{"formula": "HgCu2GeTe2SSe", "sg": "Cm", "case": "+2.4% [001] uniaxial strain", "xc": "PET-MAD-S 1.6 (machine-learned potential)", "atomic volume [Å³/atom]": 25.3}
{"formula": "Hg3Sn2Se2Te3", "sg": "R3m", "xc": "r2SCAN+rVV10", "average DOS within approximately ±0.2 eV of the Fermi level [states/eV per atom]": 0.271}
{"formula": "marcasite iron ditelluride", "case": "at 1.5 GPa", "xc": "r²SCAN", "first-shell Te bond distance (max.) [angstrom]": 2.553, "relative change in volume ΔV/V_0 [%]": -1.478}
{"formula": "BiY3Ba4O10", "sg": "P1", "xc": "GGA-PBEsol", "bulk modulus B [GPa]": 44}
{"formula": "ordered WS0.5Se1.5", "sg": "P-1", "xc": "LDA", "remark": "doubtful: it includes the strain energy of another functional's geometry", "ΔE_f [eV per atom]": -0.58}
{"formula": "CdZnPbBeS4", "sg": "I-4", "xc": "PET-OMat-S (machine-learned potential)", "atomic volume [Å³/atom]": 22.6}
{"formula": "GaAl2PO7", "sg": "Cm", "xc": "LDA", "remark": "doubtful", "harmonic average of the effective mass of holes over crystal directions [m0]": 3.382}
{"formula": "Pb3Sn3Si2", "sg": "P3m1", "case": "(0001) in-plane biaxial strain of +1%, no out-of-plane cell relaxation", "xc": "SCAN", "average DOS within approximately ±0.2 eV of the Fermi level [states/eV per atom]": 0.195}
{"formula": "PtIrRuV", "sg": "Pmmm", "xc": "HSE", "remark": "doubtful: it includes the strain energy of another functional's geometry", "ΔE_f [eV per atom]": -0.50}
{"formula": "Sn2CdPbTe4", "sg": "P2/m", "case": "-0.8% [001] uniaxial strain", "xc": "GGA-PBEsol", "frequency of the lowest Γ-point optical mode (negative values denote imaginary frequencies) [cm^-1]": 26.12}
{"formula": "B4PAsSb2", "sg": "R3m", "case": "+0.5% [11-20] uniaxial strain", "xc": "GGA-PBEsol", "remark": "without LO-TO splitting", "highest phonon wavenumber at q = 0 (without LO–TO splitting) [cm^-1]": 758}
{"formula": "HgCu2GeS2Te2", "sg": "Fmm2", "case": "+0.8% (010) biaxial strain", "xc": "r²SCAN", "frequency of the lowest Γ-point optical mode (negative values denote imaginary frequencies) [cm^-1]": 13.05}
{"formula": "Sn2Co2Ni", "sg": "P3m1", "xc": "HSE03", "bulk modulus B [GPa]": 153}
{"formula": "Al2PdCuHf2", "sg": "C2/m", "xc": "HSE", "ΔE_f [eV per atom]": -0.55}
{"formula": "Zn2Au2La", "sg": "I4/mmm", "xc": "HSE", "frequency of the lowest Γ-point optical mode (negative values denote imaginary frequencies) [cm^-1]": 56.70}
{"formula": "CoMnP4", "sg": "P2/m", "case": "using the MnRuP4 cell parameters", "xc": "HSE", "magnetic moment per atom [Bohr magnetons per atom]": 0.21}
{"formula": "In4N3P", "sg": "Cm", "xc": "r²SCAN", "ΔE_f [eV per atom]": -0.06}
{"formula": "YGe3", "sg": "Cmcm", "case": "+2% uniaxial strain along [010]", "xc": "HSE", "atomic volume [Å³/atom]": 20.8}
{"formula": "MgTa2O6 (magnesium tantalate)", "sg": "P42/mnm", "case": "-1.6% [110] uniaxial strain", "xc": "MACE-MPA-0+D3(BJ) (machine-learned potential)", "strain energy E_s [meV per atom]": 3.338, "uniaxial stress (+ tensile, − compressive) [GPa]": -5.853}
{"formula": "Rh4YMg", "sg": "F-43m", "xc": "r2SCAN+rVV10", "atomic volume [Å³/atom]": 16.6}
{"formula": "SnAuCu", "sg": "I4/mmm", "case": "+1.5% (001) biaxial strain", "xc": "HSE", "atomic volume [Å³/atom]": 18.6}
{"formula": "Li4NaNBr2", "sg": "R-3m", "xc": "GGA-PBEsol", "m_e* [m0]": 0.31}
{"formula": "Zr6HfAl", "sg": "P-6m2", "xc": "rev-vdW-DF2", "atomic volume [Å³/atom]": 21.8}
{"formula": "WNbGe2Si2", "sg": "P4mm", "xc": "r²SCAN", "e-ph resistivity at 300 K (I ∥ ab) [μΩ-cm]": 13.67, "phonon resistivity ρ_ph parallel to c at T = 300 K [μΩ-cm]": 51.59, "electron-phonon coupling constant λ": 0.202, "electron mean free path at 300 K [nm]": 13.02}